Calculated properties

## PbCdTe₂ (No. 166), +1.2% strain applied along the [0001] axis
DFT (r2SCAN) results
volume: 31.5 Å³/atom

## SrBaOsO₄ (No. 107)
DFT (r2SCAN) results
volume: 14.5 Å³/atom

## HfVO₄ (No. 7)
DFT (PBE) results
density of states within about 0.4 eV of the Fermi level: 0.336 states/eV per atom
spin polarisation near the Fermi level: 98.47 %
largest spin moment on one atom: 0.766 μB

## WC-type molybdenum phosphide, -1.6% strain applied along the [0001] axis
RPBE+SOC results
density of states within about 0.2 eV of the Fermi level: 0.401 states/eV per atom
mean Fermi velocity: 6.042 10⁵ m/s